Simulation summary

| Formula | Space group | Case | Theory | Remark | ΔE$_{sub}$ [eV] |
|---|---|---|---|---|---|
| Cd$_{6}$ZnSTe$_{6}$ | P1 | point defect $\mathrm{Al_{Cd}}$ (site 3 of 6), site fraction 1/12 | vdW-DF2 | doubtful: it includes the strain energy of another functional's geometry | 0.08 |
| HfTi2GeO8 | Cm | In substituting for Ti (5-fold site), 1 in 6 | AM05 | doubtful: it includes the strain energy of another functional's geometry | 6.49 |
| CaRu2P2 | I4/mmm | Sr substituting for Ca, 1 in 5 | r2SCAN+SOC | - | 0.20 |
| Bi$_{2}$S$_{3}$O$_{12}$ | C2/c | point defect $\mathrm{Ag_{Bi}}$, site fraction 1/4 | HSE | - | 5.48 |